When Zn substituting for Ni in B2 NiMn (space group Pm-3m) (1 in 16) is calculated with DFT (PBEsol), the substitution energy is 0.17 eV.
When Zr₄RuRh₃ intermetallic (space group Amm2) is calculated with DFT (PBEsol), the bulk modulus is 182 GPa.
When the (010) surface of cadmium mercury zinc selenide (CdHgZnSe₃) (space group Cm) (d_slab = 10.5 Å) is calculated with SCAN+rVV10 (remark: doubtful: it includes the strain energy of another functional's geometry), the surface energy is 0.39 J/m2.
When Co₃PdSiGe₃ (space group Cm) is calculated with SevenNet-l3i5 (machine-learned potential) (remark: without LO-TO splitting), the highest zone-center phonon is 425 cm-1.